Computed values

- Pt2S2SeTe in Pm: LAK (remark: doubtful: it includes the strain energy of another functional's geometry) formation enthalpy -0.34 eV/atom
- Co2GeSi in P2_1/m, no. 11: DFT-LDA (remark: doubtful: it includes the strain energy of another functional's geometry) formation enthalpy -0.46 eV/atom